DFT results

Calculations on a Ti atom (in Cl3Ti; bonded to 3 Cl, and to N and Ti of the surface) of the adsorbed product of the step TiCl4 → TiCl3* + Cl* on clean TiN(100) surface (surface concentration Γ = 0.86 nm⁻²) with RPBE ΔSCF on r2SCAN+rVV10 geometries (remark: its lab check passed, but had no case like this; not fully relaxed in its magnetic state; its calibration, in a metal, may not carry over; the product may have lower forms; less sure for a transition metal in a compound) yield a Ti 2p3/2 core-level binding energy relative to E_F (calibrated against one experimental peak) of 454.14 eV.
With LAK ΔSCF on r2SCAN geometries, we obtain for a Ti atom (bonded to 5 N at 2.06 to 2.14 Å and 1 O at 2.10 Å; bonded to the added O; 2.3 Å into the electrode from the electrode's outer plane) at interstitial O (0.3 Å into the electrode from the electrode's outer plane) in a stack of TiN(001)/m-HfO2(010)/TiN(001) stack with 7.5 extra O atoms per nm² (remark: atoms' shifts narrowly missed their lab check; one small model of the interface; includes a wider rearrangement of the stack; atoms move off their sites) a Fermi-level-referenced Ti 2p3/2 binding energy (calibrated with one measured line) of 455.39 eV and a Ti 2p core-level shift (CLS) referenced to the mean binding energy within the electrode in the absence of the defect of 0.37 eV.
Calculations on a surface Ti atom (bonded to 9 Ti, and to Cl and Si of the adsorbate; 0.1 Å above the adsorbate-free surface's top heavy atom) beside reacted SiMe3Cl (split into C3H7Si (on Ti), 2 × H (on Ti) and Cl (on Ti)) on pristine titanium (0001) substrate (surface concentration Γ = 0.84 nm⁻²) with r2SCAN ΔSCF on r2SCAN+rVV10 geometries (remark: its lab check passed, but had no case like this; other products may be lower) yield a Ti 2p3/2 core-level binding energy relative to E_F (calibrated against one experimental peak) of 453.79 eV, a Ti 2p3/2 BE shift from the substrate signal of 0.07 eV, a ΔBE_initial(Ti 2p3/2) vs. substrate peak of 0.25 eV and a relaxation contribution to the Ti 2p3/2 chemical shift with respect to the substrate peak of -0.18 eV.
With r2SCAN ΔSCF on r2SCAN+rVV10 geometries, we obtain for a Ti atom (in Cl3Ti; bonded to 3 Cl, and to 2 Co of the surface) of the adsorbed product of the step TiCl4 → TiCl3* + Cl* on bare Co(0001) (coverage 1.19 per nm²) (remark: its lab check passed, but had no case like this; its calibration, in a metal, may not carry over; the product may have lower forms; about the mean of a spin-split line; less sure for a transition metal in a compound) a Ti 2p3/2 core-level binding energy relative to E_F (calibrated against one experimental peak) of 454.44 eV.
Calculations on a Ti atom (in C6H15O3Ti; bonded to 3 O, and to 2 O of the surface) of the adsorbed product of the step O-H* + Ti(OEt)4 → O-Ti(OEt)3* + EtOH on hydroxylated anatase TiO2 (001) facet with 4.7 singly coordinated OH groups per nm² (surface concentration Γ = 0.78 nm⁻²) with HSE06 ΔSCF on r2SCAN+rVV10 geometries (remark: its lab check passed, but had no case like this; the real surface's full reconstruction is left out; its calibration, in a metal, may not carry over; the product may have lower forms; less sure for a transition metal in a compound) yield a Ti 2p3/2 binding energy (referenced to the vacuum level of the adsorbate-free surface, calibrated to one measured line) of 463.12 eV.
With HSE06 ΔSCF on r2SCAN+rVV10 geometries, we obtain for a Ti atom (in C6H18N3Ti; bonded to 3 N, and to F of the surface) of reacted Ti(NMe2)4 (split into C6H18FN3Ti (with F from the slab, with no bond to the surface) and C2H6N (on Si)) on Si(100)-(2×1):F with F–Si–Si–F dimers (surface concentration Γ = 0.85 nm⁻²) (remark: its lab check passed, but had no case like this; its calibration, in a metal, may not carry over; other products may be lower; less sure for a transition metal in a compound) a Ti 2p3/2 binding energy (referenced to the vacuum level of the adsorbate-free surface, calibrated to one measured line) of 461.76 eV.
With r2SCAN ΔSCF on r2SCAN+rVV10 geometries, we obtain for a surface Ti atom (bonded to 7 Si, and to O of the adsorbate; 0.1 Å below the adsorbate-free surface's top heavy atom) beside reacted W(CO)6 (split into C6O5W (on Si and Ti) and O (on Si and Ti)) on pristine (001) facet of C54-type TiSi2 (surface concentration Γ = 0.64 nm⁻²) (remark: its lab check passed, but had no case like this; the thin slab distorts; the surface is metastable, as it has a lower form; its calibration, in a metal, may not carry over; other products may be lower) a Ti 2p3/2 core-level binding energy relative to E_F (calibrated against one experimental peak) of 453.83 eV.
Calculations on a Ti atom (bonded to 5 N at 2.08 to 2.14 Å and 1 O at 2.09 Å; bonded to the added O; 2.1 Å into the electrode from the electrode's outer plane) at O on N's site (in the electrode's outer plane) in a stack of TiN(001)/ZrO2(010)/TiN(001) heterostructure with ZrO2 in the monoclinic phase with PBEsol ΔSCF on r2SCAN geometries (remark: atoms' shifts narrowly missed their lab check; one small model of the interface; the stack has a lower, rebuilt form; the stack's own moments are left out) yield a Fermi-level-referenced Ti 2p3/2 binding energy (calibrated with one measured line) of 455.51 eV, a Ti 2p core-level shift (CLS) referenced to the mean binding energy within the electrode in the absence of the defect of -0.04 eV, an initial-state (IS) core-level shift ΔE_IS of Ti 2p, with the mean binding energy inside the electrode of the defect-free system taken as zero of 0.04 eV and a Ti 2p final-state shift vs. the mean peak position in the electrode interior in the absence of the defect of -0.08 eV.
With PBEsol ΔSCF on r2SCAN geometries, we obtain for a Ti atom (bonded to 1 H at 1.79 Å, 3 N at 2.06 to 2.12 Å and 1 O at 2.54 Å; bonded to the added H; in the electrode's outer plane that the polarization points away from) at interstitial H (1.8 Å into the orthorhombic Hf0.5Zr0.5O2 from the electrode's outer plane that the polarization points away from) in a stack of orthorhombic Hf0.5Zr0.5O2 between TiN(111) electrodes (remark: atoms' shifts narrowly missed their lab check; one small model of the interface; the stack's own moments are left out) a Fermi-level-referenced Ti 2p3/2 binding energy (calibrated with one measured line) of 455.16 eV, a Ti 2p core-level shift (CLS) referenced to the mean binding energy within the electrode in the absence of the defect of -0.40 eV, an initial-state (IS) core-level shift ΔE_IS of Ti 2p, with the mean binding energy inside the electrode of the defect-free system taken as zero of -0.44 eV and a Ti 2p final-state shift vs. the mean peak position in the electrode interior in the absence of the defect of 0.04 eV.
Calculations on a Ti atom (bonded to 2 C at 2.08 to 2.09 Å, 1 O at 2.08 Å and 2 Al at 2.86 to 2.91 Å; bonded to the added O; 2.1 Å into the electrode from the electrode's other outer plane) at interstitial O (4.0 Å into the electrode from the electrode's outer plane) in a stack of amorphous HfO2 between Ti3AlC(001) electrodes with PBEsol ΔSCF on r2SCAN geometries (remark: atoms' shifts narrowly missed their lab check; one small model of the interface; the stack's own moments are left out) yield a Fermi-level-referenced Ti 2p3/2 binding energy (calibrated with one measured line) of 454.89 eV, a Ti 2p core-level shift (CLS) referenced to the mean binding energy within the electrode in the absence of the defect of 0.27 eV, an initial-state (IS) core-level shift ΔE_IS of Ti 2p, with the mean binding energy inside the electrode of the defect-free system taken as zero of 0.24 eV and a Ti 2p final-state shift vs. the mean peak position in the electrode interior in the absence of the defect of 0.03 eV.